Computed values

With harmonic transition-state theory on r²SCAN+rVV10//rev-vdW-DF2, we obtain for the conversion of *cyclo[C(CH2CH3)(O)CHCHCHCH] to *EtCp and *O on the (0001) facet of Ru (remark: the same calculation in rev-vdW-DF2 missed its lab check on barriers) a log10 k_fwd (s⁻¹) at 200 °C of 11.8, a log10 k_fwd (s⁻¹) at 300 °C of 12.0, a log10 k_fwd (s⁻¹) at 400 °C of 12.2 and a 300 °C reverse rate constant per site at unit coverages, log10(k/s⁻¹) of -3.3.

Calculations on the elementary step NH3* → NH2* + H* on C-covered Mo(321) with 9.0 preadsorbed C atoms per nm² (1.11 nm² cell) with harmonic transition-state theory on RPBE//rev-vdW-DF2 (remark: the surface itself rearranges; the search may have missed a lower arrangement of the layer; may include a further rebuilding of the surface) yield a log10 k_fwd (s⁻¹) at 200 °C of 1.8, a log10 k_fwd (s⁻¹) at 300 °C of 3.6 and a log10 k_fwd (s⁻¹) at 400 °C of 4.8.